InGe2 (space group C2/m) by MACE-MPA-0 (machine-learned potential) → V/N 22.4 A^3/atom
Mg₂Cd₂SSe₃ (space group No. 156), (112̄0) in-plane biaxial strain of +2%, no out-of-plane cell relaxation by hybrid DFT (HSE06) → theoretical VBM–CBM gap 2.10 eV
Y₄Si₂N (space group No. 139) by DFT (LDA) (remark: doubtful: it includes the strain energy of another functional's geometry) → formation energy per atom -1.11 eV/atom
Rb₂NaRhI₄Br₂ (space group No. 12), at a pressure of 4 GPa by AM05 → V/N 30.6 A^3/atom